First-principles data

According to DFT-HSE06, Rb$_2$ThIrO$_6$ (P6$_3$mc, no. 186) has a calculated energy gap of 2.0 eV.

According to DFT-r2SCAN, the (211) surface of V6InSn (Pm-3) has a γ$_{surf}$ of 2.0 J m-2.

At the r2SCAN+rVV10 level, NiP$_2$Se$_7$ (P$\bar{1}$, no. 2) shows a cell volume per atom of 25 Å³ per atom.

At the DFT-PBEsol level, the MoMnC (011) surface (P2$_1$/c, no. 14) shows a work function φ of 4.4 eV.